Computed values

HSE06 run on C3H9Br2ISe in C2/c (remark: doubtful) finished: hole mass (harmonic mean over directions) = 5.704 m_e
PBEsol run on Li7Cu in Cmmm, +3% shear strain between [010] and [100] finished: density of states within about 0.2 eV of the Fermi level = 0.386 states/eV per atom, energy relative to the unstrained cell = 0.580 meV/atom, shear stress = 0.382 GPa
r²SCAN run on full-Heusler MnFe2Si, under biaxial strain of +3% in the (001) plane (remark: doubtful: the run may have ended in a false, metastable or unconverged electronic or spin state) finished: density of states within about 0.2 eV of the Fermi level = 0.974 states/eV per atom, mean Fermi velocity = 2.493 10⁵ m/s, spin polarisation near the Fermi level = -20.96 %, largest spin moment on one atom = 2.275 μB, mean in-plane stress, positive in tension = -0.493 GPa
AM05 run on HfNi4Zn2Ge in P4/mmm, No. 123 finished: volume = 12.6 Å³ per atom